Simulation summary

compound; symmetry; functional; cell volume per atom [Å³ per atom]
BiGeTe3; P-31m; r2SCAN+D4; 34.5
V3Mn4Al; Pmmm; DFT (r2SCAN); 13.6